C$_{18}$H$_{10}$Br$_{2}$N$_{2}$O$_{4}$ (space group P2$_{1}$/c), P = 2 GPa by r²SCAN+D3(BJ) (remark: doubtful: the cell's symmetry or starting geometry may have kept it from a lower structure) -> shortest distance from O to its first shell of neighbours 1.235 Å, longest distance from O to its first shell of neighbours 1.257 Å
CuAuO (space group P2$_{1}$/m) by HSE06 hybrid DFT -> shortest distance from O to its first shell of neighbours 1.861 Å, longest distance from O to its first shell of neighbours 2.060 Å
indium niobate (InNbO$_{4}$) (space group P2/c) by HSE06 hybrid DFT -> shortest distance from O to its first shell of neighbours 1.872 Å, longest distance from O to its first shell of neighbours 2.143 Å
α-CO (space group P213), -3.6% uniaxial strain along [001] by HSE06+D3 (remark: doubtful: two programs disagree under rev-vdW-DF2) -> shortest distance from O to its first shell of neighbours 1.131 Å, longest distance from O to its first shell of neighbours 1.131 Å, mean transverse strain 1.813 %
CuLa$_{4}$O$_{7}$ (space group C2/m) by r2SCAN meta-GGA -> shortest distance from O to its first shell of neighbours 1.907 Å, longest distance from O to its first shell of neighbours 2.528 Å
LiNb13O33 (space group C2/m) by HSE06 hybrid DFT -> shortest distance from O to its first shell of neighbours 1.747 Å, longest distance from O to its first shell of neighbours 2.235 Å
WCa$_{2}$SeO$_{8}$ (space group P2/c) by HSE06 hybrid DFT -> shortest distance from O to its first shell of neighbours 1.646 Å, longest distance from O to its first shell of neighbours 1.786 Å
C$_{4}$O$_{2}$S$_{4}$ (space group P2$_{1}$/c) by HSE06+D3 -> shortest distance from O to its first shell of neighbours 1.210 Å, longest distance from O to its first shell of neighbours 1.210 Å